Computed values

| Compound | Symmetry | Case | Functional | Remark | Result | experiment |
|---|---|---|---|---|---|---|
| Ag3CuCl2Br2 | R-3m | at 4 GPa | PBEsol | doubtful: the gap is so narrow that the bands may be crossed or inverted | theoretical band gap E_g 0.05 eV | - |
| SrSe2 | I4/mcm | - | r²SCAN | - | cell volume per atom 27.9 Å³ per atom | - |
| AlInO3 | #160 | - | MACE-MPA-0 (machine-learned potential) | - | G_VRH 83.66 GPa; polycrystalline Young's modulus (Hill) 217.0 GPa; stiffness matrix element C11 273.9 GPa; stiffness matrix element C12 142.8 GPa; stiffness matrix element C13 116.7 GPa; stiffness matrix element C33 305.5 GPa | - |
| SnSi4C5 | #160 | ε_biax = +1% in the (0001) plane | PBE+D3 | - | directional harmonic mean hole mass ⟨1/m_h*⟩⁻¹ 0.616 m_0 | - |
| RuCo6Ni | Pm | - | TPSS | - | total magnetic moment per atom 1.35 μB per atom | - |
| cubic ZrBaO3 | - | relaxed from R3m | LDA | doubtful: it includes the strain energy of another functional's geometry | E_f -3.82 eV/atom | formation enthalpy -1779.4 kJ/mol |
| HgNaCl2 | #123 | - | PBEsol | - | electronic density of states near the Fermi level (within about 0.2 eV) 0.263 states/eV per atom; ⟨v_F⟩ 6.422 10⁵ m/s | - |
| HfNb2TiO8 | Cmm2 | - | LAK | - | max. atomic spin moment m_s 0.693 μ_B | - |
| InLi3N2 | #141 | - | PBEsol | without LO-TO splitting | maximum zone-center phonon frequency (no LO-TO splitting) 915 cm^-1 | - |
| TiGe3O8 | #71 | cell parameters taken from SiGe3O8 | MS2 | doubtful | electron effective mass m* 1.33 m_0 | - |
| NbZrPbSnO6 | #44 | uniaxial [100] strain of -1.5% | r²SCAN | - | cell volume per atom 14.1 Å³ per atom | - |
| Al3Pt2 | #164 | - | PBE | - | c-axis resistivity–mean free path product 27.85 10⁻¹⁶ Ω m² | - |
| Ti5Hf3N8 | #10 | - | RPBE | - | electronic density of states near the Fermi level (within about 0.4 eV) 0.397 states/eV per atom | - |
| ilmenite TiMgO3 | - | - | r²SCAN | - | theoretical minimum direct band gap 4.040 eV | band gap 3.7 eV (geikielite) |
| Zn2CdMgO4 | #25 | - | r²SCAN | doubtful | directional harmonic mean hole mass ⟨1/m_h*⟩⁻¹ 0.746 m_0 | - |
| Ga3W | #139 | - | PET-MAD-S 1.6 (machine-learned potential) | - | E_f 0.13 eV/atom | - |